DFT results

1. glassy HfSiO4, In incorporated on the Si site, mean over sites: HSE06 (remark: this method missed its lab check; a learned potential made the glass; only 2 of 6 sites gave a value) vertical defect level above Ev, charge state -1 to 0 0.26 eV, energy separation from the vertical -1 → 0 level up to the conduction band edge 5.71 eV, vertical defect level above Ev, charge state -1 to -2 5.73 eV, energy separation from the vertical -1 → -2 level up to the conduction band edge 0.25 eV